[DFT (PBE)] monoclinic ordered GaP0.5As0.5 (C2/m, No. 12): volume = 22.5 Å³/atom
[HSE06@PBE] orthorhombic InBAsP (Pmn2_1, No. 31), (100)-oriented surface, 7.4 Å thick film: calculated band gap = 1.77 eV
[DFT (PBE)] orthorhombic AlGaMgO4 (Imma, No. 74), Bi(Mg), substitution level 1/4 (remark: doubtful): net spin moment of the cell = 0.451 μB, largest spin moment on one atom = 0.145 μB
[WC] MnFe2CoNi2 (P2/m): density of states within about 0.2 eV of the Fermi level = 0.723 states/eV per atom, spin polarisation near the Fermi level = -48.46 %, largest spin moment on one atom = 3.248 μB
[HSE06 hybrid DFT] rhombohedral SnMgCS (R3m, No. 160), (11-20)-oriented surface, 5.7 Å thick film: electron affinity = 3.10 eV
[AM05] NiSi, thin film exposing the (010) face, thickness ≈ 10 Å, Pt substituted for the outermost Ni: work function = 4.92 eV
[DFT (PBEsol)] HfZrO4 (P21), (100) surface, 15.1 Å film: mean distance to the nearest neighbour = 2.061 Å, distance between the film's outermost nuclei = 14.30 Å, shortest distance between two atoms = 1.953 Å
[DFT (PBE)] tetragonal Al2PtIr (P4/mmm, No. 123), (110)-oriented surface, 4.1 Å thick film: calculated band gap = 0.00 eV
[DFT (PBEsol)] SnGeO4 (F222): volume = 12.2 Å³/atom
[DFT (PBE)] Sn3Te2Se4, two-dimensional crystal: ionization energy = 5.09 eV
[DFT (PBE)] D022 Al3V, Si(Al) (site 2 of 2), substitution level 1/27: lattice constant a = 3.768 Å, lattice constant c = 8.285 Å, mean distance from the doped site to its 12 nearest neighbours = 2.740 Å, change in volume per atom = -0.652 %
[DFT (PBE)] Hf2Sn2Te3SSe4 (P1): volume = 37.2 Å³/atom